Simulation summary

We ran MS0 on Ga<sub>3</sub>La<sub>2</sub>C in Imm2, No. 44 and found that its ΔH<sub>f</sub> is -0.29 eV/atom.
When W<sub>2</sub>NbC<sub>2</sub>N in Amm2, No. 38 is calculated with DFT-r2SCAN, the min. optical phonon freq. at Γ (imag. as negative) is 193.2 cm-1.
We ran DFT-r2SCAN on Bi<sub>2</sub>Mg<sub>2</sub>AsP in C2, No. 5 and found that its volume is 27.3 Å^3/atom.
We ran vdW-DF3-opt1 on RbBrF<sub>2</sub> in R-3m, No. 166 (-2.25% biaxial strain in the (0001) plane, other dimensions held) and found that its min. optical phonon freq. at Γ (imag. as negative) is 79.44 cm-1.
We ran DFT (LDA) on In2S3 in R-3m and found that its min. optical phonon freq. at Γ (imag. as negative) is -83.14 cm-1.
We ran CHGNet 0.3.0 (machine-learned potential) on FeB-type TiSi (remark: without LO-TO splitting) and found that its maximum zone-center phonon frequency (no LO-TO splitting) is 361 cm-1.
We ran PET-MAD-S 1.6 (machine-learned potential) on Ti3Cu in Pm-3n and found that its bulk modulus K is 120 GPa.
We ran PET-MAD-S 1.6 (machine-learned potential) on Au<sub>8</sub>WTa in Cmmm, No. 65 (remark: without LO-TO splitting) and found that its maximum zone-center phonon frequency (no LO-TO splitting) is 161 cm-1.